Simulation summary

PBEsol+DMFT predicts that Br2 Cl4 K2 Mo1 (#12) has a largest lasting moment of a d shell in the paramagnet of 1.856 μB and a largest instantaneous moment of a d shell of 2.269 μB.